DFT results

vdW-DF-cx run on W2FeB2 in P4/mbm, no. 127, C-on-B substitution, 1 in 12 finished: density of electronic states g(E) within roughly 0.4 eV on either side of the Fermi level = 0.537 states/eV per atom, degree of spin polarisation around E_F = -29.53 %, cell spin magnetic moment = 9.595 Bohr magnetons, maximum spin magnetic moment on a single atom = 1.574 Bohr magnetons
vdW-DF3-opt1 run on SrCaHgP2 in Cmc21, no. 36 finished: hole effective mass m_h* harmonically averaged over directions = 0.199 m0